DFT results

Q: What does BEEF-vdW give for ScZnGa (P63mc) (compare: mixture)?
A: The BEEF-vdW formation energy is -0.518 eV per atom, the BEEF-vdW ensemble standard deviation of the formation energy is 0.062 eV per atom, the uncertainty in the energy above the competing-phase mixture is 12 meV atom⁻¹ and the proportion of ensemble members predicting it to be more stable than the competing-phase mixture is 100 %.

Q: What does BEEF-vdW give for TaTcO4Cl4 (Amm2) (compare: elements) (remark: relaxed again to a volume 10% larger than its try's)?
A: The BEEF-vdW formation energy is -1.500 eV per atom and the BEEF-vdW ensemble standard deviation of the formation energy is 0.204 eV per atom.

Q: What does BEEF-vdW give for Ni2Si (Pnma) (compare: elements)?
A: The BEEF-vdW formation energy is -0.516 eV per atom and the BEEF-vdW ensemble standard deviation of the formation energy is 0.140 eV per atom.
When Ni2Si (Pnma) is measured, the formation enthalpy is -132 kJ/mol (anti-PbCl2 type, low-temperature form, 298 K).

Q: What does BEEF-vdW give for MgPtSi (Pnma) (compare: elements)?
A: The BEEF-vdW formation energy is -0.654 eV per atom and the BEEF-vdW ensemble standard deviation of the formation energy is 0.123 eV per atom.